Calculated properties

compound	symmetry	theory	remark	result
Ti2GaC MAX phase	P63/mmc	r2SCAN	-	crystal density 5.41 g/cm³; ΔE vs. competing phases -18 meV per atom; cohesion energy 5.80 eV per atom; DOS at the Fermi level 0.31 per eV per atom
NbRh3 (111)/ditungsten carbide (010)	-	r2SCAN+rVV10	-	work per unit area to separate the interface into two free surfaces 5.22 J m-2; shortest nearest-neighbour distance across the interface 2.06 Å; contact potential difference 0.477 eV
titanium (0001)/SrCaGe (100)	-	r2SCAN+rVV10	this method failed a lab check: work of separation	work per unit area to separate the interface into two free surfaces 1.34 J m-2
Fm-3m NaI(100) on Fm-3m HfO2(111)	-	r2SCAN+rVV10	-	work per unit area to separate the interface into two free surfaces 0.273 J m-2; shortest nearest-neighbour distance across the interface 2.51 Å; interface dipole 0.0562 eV
I41/amd YVO4(100) on I41/a NbO2(100)	-	r2SCAN+rVV10 with HSE06 band edges	-	valence band offset of YVO4 with respect to NbO2 -3.08 eV; conduction band offset of YVO4 with respect to NbO2 -0.143 eV
a-SiO2–AuW interface	-	r2SCAN	a learned potential made the glass	effective workfunction Φ_eff 4.35 eV; vacuum work function of the separated metal slab 4.59 eV; unrelaxed work of separation 0.142 J m-2
tungsten diselenide (0001)/barium trisulfide (100)	-	r2SCAN+rVV10	-	work per unit area to separate the interface into two free surfaces 0.250 J m-2; shortest nearest-neighbour distance across the interface 3.08 Å; interface dipole -0.0482 eV
Pnma Co2Si(001) on R-3m B6As(10-11)	-	r2SCAN+rVV10	-	shortest nearest-neighbour distance across the interface 2.05 Å; interface dipole -0.629 eV
Fm-3m SrO(100) on Cmcm Sr3Sn2O7(100)	-	r2SCAN+rVV10	-	work per unit area to separate the interface into two free surfaces 0.641 J m-2; shortest nearest-neighbour distance across the interface 2.50 Å; interface dipole -0.201 eV
monoclinic tripotassium hydrogen diselenate (K3HSe2O8)	C2/c, #15	HSE06	-	theoretical minimum direct energy gap 5.95 eV; theoretical band-gap energy (incl. SOC) 5.96 eV
P4/mmm CoPt(101) on Pnma GeS(100)	-	r2SCAN+rVV10	-	shortest nearest-neighbour distance across the interface 2.41 Å; interface dipole 0.923 eV
orthorhombic Al1 Ge1 Ta1	Fdd2, #43	r2SCAN	-	crystal density 9.68 g/cm³; ΔE vs. competing phases 17 meV per atom; cohesion energy 5.44 eV per atom; DOS at the Fermi level 0.28 per eV per atom
ruthenium/indium phosphide (110) stack	-	r2SCAN	-	interfacial energy 0.801 J m-2
P-3m1 TiTe2(0001) on I4/m Zr5Te4(110)	-	r2SCAN+rVV10	-	work per unit area to separate the interface into two free surfaces 0.605 J m-2; shortest nearest-neighbour distance across the interface 2.99 Å; contact potential difference 1.36 eV
AlGeTe3	R-3	r2SCAN+rVV10, without spin-orbit coupling, over all directions	-	electron effective mass 0.32 m_e
tin (100)/hafnium monosilicide (001)	-	r2SCAN+rVV10	-	work per unit area to separate the interface into two free surfaces 1.72 J m-2; shortest nearest-neighbour distance across the interface 2.73 Å; contact potential difference 0.305 eV